r2SCAN run on AlCo₂U₂ (P4/mbm) finished: largest atomic moment = 1.59 μB, magnetisation = 0.42 T, size of the spin polarisation at Fermi level = 11 %